Relaxed structures from a DFT study of these cases:
- an O vacancy with added Se near the interface of amorphous Al2O3 on amorphous InGaZnO4
- an O vacancy near the interface of amorphous Al2O3 on amorphous InGaZnO4

They can include metastable forms and reference structures, such as a clean host or a free molecule. Learned potentials proposed many of the starting structures, and made any amorphous part.

A periodic cell (Al52Ga20In20O157SeZn20, charge +3, net moment 1 μB), relaxed in r2SCAN:
270
Lattice="11 0 0 0 11 0 0 0 25.6374" pbc="T T T"
O 7.577 9.491 0.228
Ga 8.313 3.75 0.309
O 0.276 9.92 0.259
In 2.596 3.945 0.516
Zn 6.986 0.265 0.734
Zn 3.574 0.52 0.696
O 5.697 7.193 0.652
In 9.406 9.093 1.045
Ga 5.709 5.309 1.063
O 8.989 5.322 1.089
In 3.588 7.516 1.107
O 5.867 3.247 1.177
In 10.956 6.151 1.163
O 1.403 7.723 1.162
O 3.857 5.377 1.376
O 9.094 2.657 1.614
Zn 10.99 2.907 1.637
O 3.119 2.18 1.685
O 3.294 9.87 1.713
O 0.426 0.983 1.761
Zn 1.424 9.635 1.867
O 0.93 4.482 2.182
O 5.785 0.292 2.393
O 8.725 10.649 2.428
O 9.577 7.564 2.546
Ga 5.705 2.129 2.552
O 6.396 5.6 2.862
Zn 8.429 5.825 2.913
Ga 10.3 0.351 3.042
O 4.287 7.73 3.116
Ga 2.808 2.025 3.467
Zn 8.783 2.923 3.48
O 0.295 9.748 3.487
In 4.205 9.914 3.592
O 0.958 6.739 3.722
O 7.088 2.145 3.807
O 4.55 2.737 3.897
Zn 4.923 4.754 3.894
Ga 1.264 4.904 3.966
Ga 10.637 8 3.998
In 7.319 10.946 4.1
O 9.347 4.571 4.247
Zn 2.796 7.145 4.19
In 6.031 7.364 4.287
O 2.881 0.452 4.426
O 1.603 3.038 4.369
O 10.037 1.49 4.47
O 3.151 5.233 4.552
O 5.966 9.434 4.557
O 7.914 6.94 5.035
Zn 1.458 10.169 5.009
O 2.838 8.838 5.106
Ga 5.767 2.497 5.424
O 6.159 4.314 5.486
O 8.668 10.055 5.483
Zn 0.052 2.962 5.602
O 10.628 8.17 5.816
O 0.778 4.912 5.899
In 8.281 5.025 5.946
O 6.651 0.994 5.953
O 5.055 6.875 6.123
In 2.725 4.039 6.291
In 9.685 0.563 6.425
O 4.166 2.398 6.547
In 8.622 8.249 6.616
O 0.716 10.761 6.71
Zn 2.756 0.918 6.755
Zn 0.261 6.54 6.751
In 3.739 8.231 6.892
O 9.689 2.649 7.024
O 1.48 2.505 7.116
Zn 5.671 5.396 7.236
O 4.174 10.374 7.17
O 9.371 6.319 7.41
O 1.684 7.66 7.65
In 6.335 10.797 7.565
O 7.383 4.451 7.778
Ga 0.724 9.254 7.803
O 3.942 4.585 7.944
O 7.035 8.841 7.889
O 8.394 0.442 8.127
Ga 4.331 2.594 8.452
In 8.019 2.564 8.479
O 6.02 1.823 8.647
In 0.184 3.084 8.679
O 10.06 9.082 8.652
O 3.21 1.123 8.958
Zn 8.487 5.532 9.021
O 4.089 8.336 8.986
Ga 3.772 10.262 9.015
O 1.863 9.819 9.245
O 5.815 6.072 9.309
O 9.38 3.828 9.618
In 6.165 8.095 9.624
Ga 4.233 5.23 9.698
O 10.809 1.309 9.769
Zn 2.236 7.854 9.812
O 1.57 4.018 9.934
O 5.506 10.355 9.878
In 9.313 10.902 9.933
Zn 1.539 0.562 9.988
O 4.287 3.393 10.192
Ga 9.961 7.953 10.167
O 8.317 7.06 10.262
Zn 6.095 1.254 10.522
O 0.498 7.041 10.463
O 8.025 1.482 10.621
O 3.239 6.356 10.774
Ga 2.684 3.018 11.085
O 9.736 9.418 11.342
O 2.134 1.369 11.629
In 9.345 2.783 11.57
In 1.114 5.396 11.599
O 3.148 9.1 11.69
Zn 4.694 10.224 11.81
Zn 7.856 6.376 12.076
Ga 4.224 7.293 12.088
O 5.739 8.482 12.073
O 5.217 1.034 12.215
O 0 3.684 12.266
O 8.266 4.515 12.448
O 5.785 5.983 12.372
O 2.719 4.219 12.465
Se 5.7 4.198 12.523
O 10.108 1.122 12.877
Ga 0.966 1.216 13.048
Ga 9.816 9.028 13.162
O 8.283 7.878 13.269
Ga 2.263 9.047 13.328
O 0.52 8.264 13.452
O 3.202 7.262 13.559
Ga 6.169 1.181 13.725
O 0.579 5.615 13.677
Ga 6.637 8.553 13.792
O 7.647 2.237 13.935
O 1.597 10.728 13.906
Zn 3.747 4.274 14.002
Al 0.178 3.957 14.057
Al 8.03 4.002 14.116
O 1.139 2.5 14.324
O 6.481 10.358 14.268
Al 0.642 6.987 14.698
O 9.551 9.964 14.692
In 9.375 1.07 14.893
O 9.587 3.691 14.874
O 7.501 5.491 14.989
O 3.174 9.209 15.074
O 5.767 7.621 15.228
O 5.403 1.409 15.447
O 4.141 5.69 15.409
Al 3.641 7.492 15.361
O 3.188 3.437 15.747
O 10.218 7.245 15.671
Al 2.043 10.433 15.665
Al 5.866 5.744 15.798
O 1.973 6.772 15.802
Al 6.301 10.95 15.986
Al 1.432 2.475 16.108
O 0.762 4.239 16.094
Al 8.648 6.507 16.077
Al 2.431 5.079 16.21
Al 9.874 8.992 16.183
O 2.366 1.013 16.309
O 7.972 0.31 16.372
Al 4.679 2.72 16.447
O 8.195 8.256 16.373
O 0.557 9.665 16.375
O 10.631 1.864 16.507
O 5.857 4.064 16.599
Al 9.904 3.564 16.73
O 5.546 9.688 16.87
Al 6.547 8.189 16.982
O 8.989 5.128 17.157
O 8.156 2.812 17.272
O 6.718 6.35 17.329
O 3.981 7.624 17.329
Al 7.335 4.332 17.588
O 2.791 10.159 17.687
Al 7.985 1.193 17.901
O 2.585 5.183 17.942
Al 4.209 9.258 17.922
O 4.344 1.985 17.972
O 1.614 2.584 18.071
Al 1.05 9.587 18.088
Al 2.696 1.044 18.179
Al 2.771 6.861 18.418
O 10.387 3.506 18.534
O 10.208 9.098 18.492
O 6.505 0.527 18.613
O 1.42 7.955 18.595
Al 10.962 1.783 18.705
Al 1.208 4.287 18.732
O 6.776 8.447 18.748
O 0.939 0.205 18.842
O 9.399 0.835 18.849
O 0.17 5.74 18.89
Al 9.507 5.042 19.243
Al 7.252 6.748 19.194
O 7.503 4.746 19.306
O 8.993 6.826 19.317
Al 10.742 7.43 19.281
Al 5.162 1.502 19.512
O 4.589 9.312 19.677
Al 9.524 10.274 19.673
Al 6.413 9.921 19.836
O 3.407 0.861 19.897
O 3.493 6.729 20.016
O 1.911 4.24 20.411
O 5.981 6.361 20.372
O 0.518 1.911 20.472
O 6.047 2.789 20.47
O 8.034 10.152 20.516
Al 1.018 0.186 20.75
Al 6.178 4.602 20.823
Al 4.888 7.736 20.811
O 5.633 0.333 20.887
O 2.106 9.754 20.863
O 9.807 4.71 20.962
O 0.147 7.469 21.009
Al 3.798 10.446 20.99
Al 2.985 5.467 21.135
O 10.496 10.337 21.091
Al 1.33 2.988 21.54
O 6.253 8.76 21.481
O 4.416 4.548 21.666
Al 1.695 8.175 21.801
Al 6.646 1.648 21.85
Al 0.09 5.786 21.85
O 3.646 8.273 22.041
O 1.855 6.29 22.209
Al 7.633 9.614 22.165
O 8.306 2.339 22.271
O 7.224 4.85 22.315
Al 8.911 4.193 22.417
O 2.722 2.447 22.542
O 1.031 0.468 22.556
O 0.454 3.979 22.668
O 3.912 10.944 22.781
Al 10.639 10.238 22.895
O 7.028 0.102 23.03
Al 4.174 3.353 22.951
O 9.1 9.079 23.013
O 9.807 5.939 23.111
O 5.639 2.379 23.15
Al 2.502 0.84 23.339
O 0.801 8.86 23.297
O 5.051 6.453 23.58
Al 6.604 5.767 23.712
Al 4.168 7.922 23.67
Al 9.3 7.46 23.784
Al 5.389 10.843 23.777
Al 8.735 1.72 23.894
O 10.033 0.536 24.207
O 9.344 3.54 24.232
O 7.6 7.173 24.21
O 5.381 9.135 24.268
Al 0.128 3.944 24.363
O 4.088 3.478 24.715
O 2.858 8.069 24.811
O 2.171 0.514 24.996
Al 5.742 2.644 25.039
Al 1.066 8.402 25.035
O 6.713 4.618 25.1
O 7.527 1.958 25.2
O 1.029 5.162 25.233
O 10.291 7.665 25.249
Al 6.573 8.228 25.212
O 5.227 0.813 25.272
O 0.633 2.585 25.367
Al 0.466 0.75 25.518

A periodic cell (Al52Ga20In20O157SeZn20, charge +1, net moment 1 μB), relaxed in r2SCAN:
270
Lattice="11 0 0 0 11 0 0 0 25.6374" pbc="T T T"
O 7.582 9.497 0.206
O 0.29 9.924 0.229
Ga 8.3 3.762 0.302
In 2.58 3.95 0.494
O 5.691 7.186 0.618
Zn 7.005 0.276 0.732
Zn 3.585 0.529 0.699
In 9.415 9.105 1.032
Ga 5.696 5.306 1.057
O 8.972 5.334 1.078
In 3.583 7.523 1.093
O 1.397 7.728 1.141
O 5.859 3.25 1.158
In 10.948 6.156 1.178
O 3.842 5.387 1.327
O 9.086 2.663 1.591
Zn 10.981 2.906 1.629
O 3.319 9.837 1.648
O 0.418 0.984 1.736
O 3.112 2.201 1.652
Zn 1.444 9.646 1.849
O 0.931 4.475 2.162
O 5.791 0.306 2.356
O 8.735 10.662 2.394
Ga 5.723 2.14 2.548
O 9.586 7.567 2.516
O 6.383 5.583 2.84
Zn 8.415 5.836 2.923
Ga 10.314 0.341 3.038
O 4.284 7.711 3.093
Ga 2.807 2.033 3.438
Zn 8.799 2.916 3.473
O 0.316 9.748 3.463
In 4.215 9.9 3.552
O 0.969 6.733 3.673
O 7.101 2.145 3.793
O 4.551 2.733 3.882
Zn 4.935 4.75 3.913
Ga 1.268 4.896 3.953
Ga 10.653 7.999 3.968
In 7.327 10.955 4.088
O 9.357 4.573 4.22
Zn 2.801 7.141 4.202
O 2.874 0.416 4.279
In 6.015 7.357 4.294
O 10.046 1.494 4.446
O 1.601 3.03 4.35
O 3.153 5.226 4.538
O 5.987 9.425 4.491
O 7.908 6.911 4.995
Zn 1.498 10.184 5.001
O 2.87 8.844 5.079
Ga 5.729 2.487 5.44
O 8.684 10.065 5.448
O 6.152 4.3 5.484
Zn 0.054 2.971 5.603
O 10.602 8.155 5.769
O 6.604 0.971 5.923
O 0.781 4.917 5.869
In 8.3 5.005 5.94
O 5.031 6.878 6.121
In 2.725 4.052 6.302
In 9.71 0.558 6.416
O 4.137 2.392 6.557
In 8.615 8.245 6.581
Zn 0.261 6.548 6.733
O 0.745 10.759 6.698
Zn 2.692 0.927 6.891
In 3.699 8.225 6.917
O 9.685 2.651 7.005
O 1.462 2.524 7.114
Zn 5.687 5.415 7.235
O 4.145 10.389 7.17
O 9.372 6.314 7.385
O 1.675 7.669 7.561
In 6.327 10.799 7.563
O 7.385 4.448 7.768
O 7.021 8.835 7.845
Ga 0.748 9.246 7.817
O 3.96 4.586 7.947
O 8.395 0.441 8.1
Ga 4.346 2.622 8.476
In 8.023 2.561 8.469
O 6.021 1.819 8.646
O 10.07 9.073 8.639
In 0.2 3.076 8.706
O 3.21 1.157 8.983
Zn 8.492 5.536 9.008
O 4.075 8.361 9.009
Ga 3.781 10.287 9.018
O 1.864 9.859 9.225
O 5.846 6.083 9.288
O 9.39 3.825 9.6
In 6.165 8.11 9.611
Ga 4.263 5.25 9.698
O 10.841 1.29 9.783
O 1.627 4.051 9.892
O 5.511 10.357 9.886
In 9.321 10.894 9.906
Zn 1.573 0.549 10.104
Zn 2.327 8.053 10.129
O 4.345 3.427 10.223
Ga 9.985 7.952 10.162
O 8.361 7.036 10.274
Zn 6.092 1.255 10.54
O 0.563 7.112 10.505
O 8.03 1.475 10.604
O 3.326 6.391 10.805
Ga 2.725 3.093 11.109
O 9.768 9.424 11.336
In 9.341 2.778 11.551
In 1.094 5.407 11.559
O 2.946 9.345 11.649
O 2.195 1.442 11.682
Zn 4.668 10.147 11.802
Zn 7.918 6.294 12.081
O 5.663 8.407 12.122
O 5.251 0.936 12.233
O 0.093 3.594 12.151
Ga 4.388 6.979 12.216
O 2.686 4.334 12.454
O 8.53 4.536 12.497
O 5.872 5.829 12.456
O 10.153 1.159 12.902
Se 5.756 4.033 12.896
Ga 1.002 1.283 13.077
Ga 9.817 9.013 13.14
O 8.284 7.865 13.248
Ga 2.257 9.089 13.328
O 3.238 7.336 13.536
O 0.529 8.266 13.473
Ga 6.226 1.127 13.713
O 0.474 5.591 13.665
Ga 6.64 8.523 13.786
Al 0.06 3.927 13.898
O 1.561 10.771 13.948
O 7.728 2.146 13.956
Zn 3.673 4.185 14.014
Al 7.98 3.987 14.08
O 6.51 10.319 14.294
O 1.123 2.599 14.365
Al 0.617 6.959 14.681
O 9.538 9.954 14.667
In 9.398 1.06 14.902
O 9.577 3.695 14.893
O 7.533 5.5 15.027
O 3.127 9.214 15.102
O 5.762 7.607 15.235
O 5.433 1.395 15.447
O 4.122 5.699 15.425
Al 3.623 7.495 15.358
O 10.218 7.247 15.681
Al 2.002 10.447 15.681
O 3.171 3.431 15.792
Al 5.862 5.716 15.772
O 1.955 6.752 15.769
Al 6.326 10.934 15.993
Al 8.658 6.493 16.084
Al 9.851 8.991 16.147
Al 1.414 2.502 16.15
Al 2.449 5.087 16.238
O 2.341 1.024 16.325
O 7.998 0.272 16.404
Al 4.686 2.7 16.44
O 0.771 4.25 16.354
O 8.19 8.241 16.387
O 0.513 9.687 16.404
O 10.629 1.862 16.53
O 5.843 4.053 16.614
Al 9.916 3.573 16.739
O 5.542 9.686 16.873
Al 6.529 8.169 16.975
O 8.985 5.13 17.193
O 8.144 2.807 17.278
O 6.688 6.337 17.344
O 3.961 7.644 17.329
Al 7.325 4.33 17.585
O 2.768 10.166 17.705
Al 7.988 1.19 17.907
Al 4.197 9.274 17.915
O 4.342 1.962 17.969
O 2.628 5.208 17.97
O 1.612 2.558 18.128
Al 1.023 9.587 18.11
Al 2.686 1.041 18.192
Al 2.775 6.882 18.431
O 10.204 9.092 18.547
O 6.506 0.519 18.619
O 10.36 3.493 18.565
Al 1.179 4.306 18.635
O 1.41 7.954 18.599
Al 10.954 1.787 18.737
O 6.766 8.443 18.746
O 0.916 0.198 18.875
O 9.389 0.841 18.878
O 0.146 5.75 18.872
Al 9.495 5.038 19.239
Al 7.234 6.742 19.183
O 7.483 4.734 19.311
O 8.971 6.819 19.342
Al 10.722 7.428 19.287
Al 5.156 1.488 19.51
O 4.584 9.314 19.673
Al 9.52 10.28 19.693
Al 6.41 9.917 19.827
O 3.405 0.85 19.907
O 3.488 6.754 20.03
O 1.872 4.265 20.373
O 5.97 6.359 20.368
O 0.495 1.901 20.509
O 6.038 2.779 20.463
O 8.024 10.146 20.521
Al 1.002 0.182 20.772
Al 6.172 4.596 20.801
Al 4.888 7.737 20.816
O 5.632 0.324 20.889
O 2.086 9.747 20.86
O 9.799 4.707 20.962
O 0.14 7.46 21.012
Al 3.785 10.424 20.997
Al 2.97 5.463 21.105
O 10.477 10.344 21.12
Al 1.327 3.016 21.51
O 6.251 8.753 21.483
O 4.399 4.537 21.632
Al 6.639 1.641 21.841
Al 0.091 5.778 21.845
Al 1.687 8.171 21.798
O 3.647 8.313 22.034
O 1.864 6.295 22.201
Al 7.626 9.612 22.166
O 8.297 2.337 22.259
O 7.211 4.848 22.301
Al 8.893 4.194 22.407
O 2.712 2.449 22.514
O 1.034 0.44 22.578
O 0.472 3.999 22.662
O 3.908 10.953 22.78
Al 4.167 3.352 22.927
Al 10.632 10.231 22.913
O 7.024 0.101 23.028
O 9.089 9.076 23.019
O 5.633 2.382 23.133
O 9.804 5.937 23.106
Al 2.502 0.855 23.337
O 0.787 8.842 23.291
O 5.042 6.458 23.521
Al 6.59 5.77 23.694
Al 4.165 7.928 23.656
Al 9.295 7.456 23.782
Al 5.385 10.845 23.774
Al 8.73 1.727 23.885
O 10.021 0.54 24.203
O 9.335 3.546 24.208
O 7.59 7.171 24.192
O 5.379 9.136 24.259
Al 0.114 3.961 24.351
O 4.077 3.482 24.687
O 2.851 8.057 24.786
O 2.18 0.543 24.995
Al 5.732 2.649 25.024
Al 1.062 8.391 25.027
O 6.699 4.618 25.076
O 7.52 1.966 25.183
O 1.009 5.179 25.223
O 10.281 7.667 25.241
Al 6.576 8.234 25.204
O 5.224 0.823 25.255
O 0.619 2.595 25.345
Al 0.47 0.759 25.507

A periodic cell (Al52Ga20In20O157SeZn20), relaxed in r2SCAN:
270
Lattice="11 0 0 0 11 0 0 0 25.6374" pbc="T T T"
O 7.575 9.491 0.221
O 0.279 9.926 0.243
Ga 8.291 3.749 0.311
In 2.557 3.943 0.498
Zn 6.97 0.269 0.696
Zn 3.564 0.538 0.685
O 5.689 7.195 0.651
Ga 5.684 5.303 1.047
In 9.41 9.094 1.049
O 8.959 5.328 1.08
In 3.555 7.501 1.086
O 1.377 7.725 1.149
O 5.843 3.23 1.171
In 10.94 6.146 1.175
O 3.833 5.372 1.328
O 3.085 2.202 1.641
O 9.072 2.652 1.603
O 3.33 9.823 1.6
O 0.403 0.974 1.749
Zn 10.972 2.896 1.651
Zn 1.457 9.651 1.85
O 0.913 4.474 2.172
O 5.816 0.284 2.344
O 8.765 10.618 2.433
O 9.633 7.545 2.524
Ga 5.758 2.112 2.561
O 6.371 5.549 2.826
Zn 8.43 5.814 2.929
Ga 10.342 0.298 3.075
O 4.251 7.687 3.071
Ga 2.805 2.01 3.429
Zn 8.832 2.854 3.5
O 0.367 9.724 3.49
In 4.231 9.863 3.501
O 1.028 6.695 3.725
O 7.121 2.102 3.823
O 4.557 2.66 3.884
Zn 4.902 4.684 3.874
Ga 1.259 4.844 3.985
Ga 10.722 7.969 3.968
In 7.347 10.92 4.112
O 2.882 0.358 4.178
O 9.379 4.539 4.194
In 6.023 7.315 4.197
O 1.546 2.963 4.315
Zn 2.873 7.065 4.295
O 6.005 9.376 4.431
O 10.045 1.433 4.485
O 3.134 5.117 4.546
O 7.906 6.859 4.926
Zn 1.565 10.185 5.032
O 2.904 8.821 5.095
O 6.125 4.256 5.416
O 8.729 10.016 5.429
Ga 5.726 2.426 5.471
Zn 0.13 2.85 5.666
O 10.613 8.092 5.767
O 6.592 0.892 5.947
O 0.796 4.858 5.921
In 8.303 4.962 5.891
O 4.918 6.806 5.929
In 2.75 4.025 6.395
In 9.745 0.455 6.473
In 8.613 8.189 6.534
O 4.18 2.351 6.601
Zn 0.243 6.506 6.742
O 0.79 10.708 6.724
In 3.845 8.262 6.884
Zn 2.78 0.908 7.079
O 9.785 2.505 7.061
Zn 5.586 5.295 7.057
O 1.524 2.455 7.153
O 4.124 10.363 7.27
O 9.329 6.269 7.352
O 7.464 4.203 7.606
O 1.712 7.65 7.598
In 6.337 10.762 7.644
O 6.98 8.747 7.708
Ga 0.809 9.27 7.898
O 3.974 4.528 8.017
O 8.415 0.333 8.142
In 8.072 2.449 8.495
Ga 4.42 2.681 8.56
O 10.109 9.054 8.616
O 6.055 1.794 8.696
In 0.199 2.977 8.761
O 6.032 5.996 8.791
Zn 8.321 5.45 8.916
O 4.172 8.244 8.978
O 3.343 1.121 9.109
Ga 3.879 10.164 9.18
O 1.965 9.743 9.337
O 10.957 1.085 9.605
O 9.358 3.769 9.621
Zn 2.26 7.584 9.576
In 6.283 7.959 9.555
O 5.696 10.253 9.762
O 1.647 3.902 9.89
Ga 4.683 5.358 9.955
In 9.367 10.874 9.982
Zn 1.684 0.503 10.139
O 8.319 7.047 10.132
Ga 9.956 7.89 10.094
O 4.488 3.495 10.312
O 0.473 6.943 10.326
Zn 6.117 1.083 10.56
O 8.06 1.426 10.613
O 3.219 6.358 10.727
Ga 2.854 3.077 11.127
O 5.735 6.462 11.21
O 9.773 9.336 11.308
In 1.078 5.319 11.458
O 2.198 1.452 11.7
In 9.16 2.845 11.665
O 3.289 9.289 11.837
Zn 7.634 6.348 11.934
Ga 4.277 7.526 11.934
O 10.987 3.582 12.147
O 5.262 1.126 12.247
O 5.782 8.644 12.293
O 2.549 4.235 12.488
O 8.504 4.718 12.458
Zn 4.913 10.322 12.543
O 10.117 1.137 12.842
Ga 0.954 1.379 13.052
Ga 9.776 8.97 13.124
Se 5.661 4.273 13.176
O 8.296 7.8 13.238
Ga 2.194 9.192 13.298
O 0.542 8.292 13.44
O 3.424 7.16 13.528
O 0.529 5.638 13.607
Ga 5.957 2.034 13.665
Zn 3.587 5.175 13.697
O 7.803 2.348 13.884
Al 0.06 3.995 13.87
Ga 6.724 8.549 13.884
O 1.531 10.841 13.921
Al 8.027 4.203 14.076
O 6.381 10.32 14.208
O 1.031 2.635 14.385
O 9.511 9.967 14.626
Al 0.606 6.981 14.66
In 9.329 1.105 14.841
O 9.604 3.89 14.902
O 3.081 9.228 15.02
O 7.567 5.616 15.105
O 5.759 7.638 15.293
O 5.369 1.543 15.395
Al 3.653 7.547 15.382
O 4.105 5.776 15.604
O 1.955 6.79 15.728
O 10.216 7.291 15.672
Al 1.977 10.495 15.657
Al 6.246 0.032 15.783
Al 5.865 5.744 15.791
O 3.076 3.49 15.877
Al 1.419 2.578 16.145
Al 9.847 9.037 16.115
Al 8.668 6.557 16.165
O 7.9 0.366 16.312
O 2.298 1.062 16.311
Al 2.459 5.12 16.27
Al 4.606 2.818 16.429
O 8.195 8.312 16.411
O 0.5 9.726 16.385
O 10.58 1.916 16.503
O 0.736 4.317 16.459
Al 9.904 3.629 16.739
O 5.823 4.116 16.674
O 5.541 9.814 16.841
Al 6.514 8.261 16.969
O 8.127 2.862 17.277
O 8.977 5.183 17.262
O 3.941 7.757 17.341
O 6.694 6.412 17.386
Al 7.309 4.373 17.615
O 2.75 10.216 17.683
Al 7.949 1.224 17.849
O 4.332 1.993 17.947
Al 4.214 9.383 17.907
O 2.598 5.292 18.005
O 1.577 2.581 18.143
Al 1.002 9.629 18.095
Al 2.668 1.097 18.169
Al 2.77 6.963 18.432
O 10.186 9.13 18.544
O 10.329 3.526 18.585
Al 1.132 4.358 18.585
O 1.387 8.007 18.609
O 6.513 0.579 18.673
Al 10.924 1.823 18.724
O 6.733 8.526 18.748
O 9.357 0.859 18.827
O 0.888 0.222 18.88
O 0.109 5.802 18.896
Al 9.465 5.084 19.243
Al 7.206 6.812 19.18
O 7.456 4.777 19.343
Al 10.698 7.478 19.3
O 8.94 6.88 19.374
Al 5.143 1.549 19.494
O 4.566 9.389 19.68
Al 9.498 10.322 19.679
Al 6.398 10.002 19.826
O 3.385 0.91 19.895
O 3.473 6.815 20.034
O 1.84 4.301 20.361
O 5.956 6.423 20.387
O 0.456 1.921 20.514
O 6.005 2.834 20.473
O 8.011 10.192 20.534
Al 0.977 0.209 20.766
Al 6.161 4.652 20.798
Al 4.865 7.801 20.809
O 5.6 0.385 20.91
O 2.086 9.79 20.881
O 9.774 4.745 20.968
O 0.126 7.502 21.026
Al 3.772 10.505 20.984
Al 2.945 5.498 21.078
O 10.455 10.364 21.115
Al 1.304 3.047 21.488
O 6.219 8.812 21.504
O 4.376 4.588 21.638
Al 6.611 1.691 21.835
Al 0.074 5.805 21.835
Al 1.683 8.198 21.802
O 3.628 8.311 22.056
O 1.843 6.312 22.196
Al 7.613 9.645 22.167
O 8.276 2.361 22.257
O 7.195 4.873 22.312
Al 8.881 4.216 22.408
O 2.691 2.478 22.506
O 1.005 0.466 22.58
O 0.443 4.006 22.66
O 3.884 10.979 22.783
Al 4.144 3.389 22.922
Al 10.617 10.247 22.906
O 7.014 0.131 23.043
O 9.07 9.092 23.023
O 5.616 2.423 23.138
O 9.795 5.954 23.115
Al 2.475 0.883 23.332
O 0.773 8.865 23.3
O 5.028 6.461 23.598
Al 6.58 5.776 23.712
Al 4.147 7.931 23.669
Al 9.279 7.472 23.782
Al 5.365 10.851 23.762
Al 8.7 1.727 23.876
O 9.996 0.545 24.21
O 9.313 3.553 24.215
O 7.579 7.177 24.207
Al 0.094 3.96 24.349
O 5.359 9.147 24.275
O 4.053 3.492 24.69
O 2.826 8.051 24.791
O 2.154 0.558 24.99
Al 5.709 2.658 25.025
Al 1.042 8.399 25.031
O 6.683 4.616 25.091
O 5.205 0.83 25.244
O 7.502 1.97 25.185
O 0.996 5.174 25.223
O 10.265 7.673 25.245
Al 6.556 8.235 25.212
O 0.589 2.597 25.356
Al 0.445 0.76 25.514
